Ca2CdWO6 (space group R3) | r²SCAN | formation energy: -2.62 eV/atom
cubic PbRh₃ (space group Pm3̄m) | r²SCAN | formation energy: 0.06 eV/atom
orthorhombic ZnAgMg (space group Imma) | GGA-PBEsol | formation energy: -0.20 eV/atom
orthorhombic Ga₅Ni₇ (space group Immm) | r²SCAN | formation energy: -0.34 eV/atom
tetragonal NbCu₂LiS₄ (space group P4̄2m) | r²SCAN | formation energy: -0.92 eV/atom
rhombohedral tungstia (space group R3c) | r2SCAN+U | formation energy: -2.19 eV/atom [expt.: WO3 (P21/c): formation enthalpy -201.45 kcal/mol (298 K, yellow form)]
monoclinic Te₂Se (space group C2) | rev-vdW-DF2 | formation energy: -0.03 eV/atom
rhombohedral GaMg₃N₃ (space group R3m) | r²SCAN | formation energy: -0.80 eV/atom